DFT results

amorphous InGaZnO4 (quenching rate = 270 K/ps) with one O atom replaced by N, at an O site originally bonded to Ga at 1.84 Å, Zn at 2.05 Å, In at 2.14 Å, Zn at 2.18 Å
functional: HISS
remark: a learned potential made the glass; not checked against measurements, and a related check on crystals missed; one site in one model
(1+/1-) defect level below the bottom of the conduction band: 1.71 eV
(1+/1-) defect level above the top of the valence band: 1.54 eV